Q: What does r²SCAN+rVV10 give for a surface Ti atom (bonded to 5 O, and to C of the adsorbate; 0.9 Å below the adsorbate-free surface's top heavy atom) beside the adsorbed product of the step ZnEt2 → ZnEt* + Et* on clean rutile TiO2(110) surface (adsorbed at a surface density of 0.87 × 10¹⁴ per cm²) (remark: the product may have lower forms)?
A: The min. Ti-O bond distance is 1.92 Å, the length of the longest titanium–oxygen bond is 2.37 Å and the titanium–carbon bond distance to the adsorbate is 2.07 Å.